Crystal; Symmetry; Method; Density ρ [g/cm³]; Signed distance to the hull of all other phases (positive above) [meV per atom]; Atomisation energy per atom [eV per atom]
CsVN2; Fd-3m; r²SCAN; 4.89; -198; 4.70